Simulation summary

According to HISS, Sc3Pb (Pm-3m) has a calculated band gap of 0.00 eV. At the PBEsol level, CaScAg2Pb2 (P-3m1) (on the lattice of CaScCu2Pb2) shows a density of states within about 0.2 eV of the Fermi level of 0.453 states/eV per atom. According to r2SCAN, B3PAsSb (Imm2) (at 6 GPa) (remark: without LO-TO splitting) has a highest zone-center phonon of 762 cm⁻¹. According to PBEsol, NbMo5 (P4/mmm) has a volume of 15.7 Å³ per atom. At the vdW-DF-cx level, Ba4SiGeTe4Se4 (Pm) (remark: doubtful: it includes the strain energy of another functional's geometry) shows a formation energy of -1.21 eV per atom. At the r2SCAN level, monoclinic Hf2MoVN2 (Pm, monoclinic) shows a mean distance from the Mo site to its 3 nearest neighbours of 2.142 Å. According to PBEsol, ZnBiCl (Cmcm) has a calculated band gap of 0.00 eV. At the MACE-MPA-0 (machine-learned potential) level, hexagonal Ti4N2PSe (P-6m2, hexagonal) shows an elastic constant C44 of 140.3 GPa, a Poisson's ratio (Hill average) of 0.258, a longitudinal speed of sound in a polycrystal of 7.983 km/s, a transverse speed of sound in a polycrystal of 4.559 km/s and an elastic Debye temperature of 647.9 K.